First-principles data

When single niobium adatom on a suspended pristine graphene membrane (at the energy maximum along the penetration reaction coordinate) is calculated with r²SCAN+rVV10 (remark: the spin state depends on the k-mesh), the Hirshfeld moment of Nb is 0.91 μB and the net spin moment is 2.95 μB.
When C on O's site in alpha-quartz SiO2 (P3221) (net spin 1 μB at charge +1 and 2 μB at charge 0, in a metastable form at charge 0) is calculated with DD-r²SCAN (remark: one charge is never the lowest (negative U); such values missed their lab check), the vertical emission energy if radiative (electron capture at charge +1) is 0.82 eV, the vertical photoionization energy (electron release from charge 0) is 6.71 eV, the vertical emission energy if radiative (hole capture at charge 0) is 3.87 eV and the vertical photoionization energy (hole release from charge +1) is 9.76 eV.
When the reaction Ir(MeCp)(chd)(g) + 12 HCOOH(g) → Ir(s) + 24 CO(g) + 39/2 H2(g) (chd: 1,3-cyclohexadiene) is calculated with rev-vdW-DF2 (remark: this method missed its lab check, putting depositions too far uphill), the electronic reaction energy is 28.85 eV, the reaction free energy with each gas at 1 bar (200 °C) is 3.46 eV, the reaction free energy with each gas at 1 bar (300 °C) is -0.77 eV and the reaction free energy with each gas at 1 bar (400 °C) is -5.03 eV.
We ran r²SCAN+rVV10 on polar orthorhombic ZrO$_2$ (space group 29) with a cation-site Ge fraction of 6.25% ((001) film, in-plane biaxial strain +2%, a single quasi-random Zr$_{30}$Ge$_2$O$_{64}$ configuration) and found that its mean Bader charge of Ge is 2.51 e, its mean Bader charge of Zr is 2.69 e and its mean Bader charge of O is -1.34 e.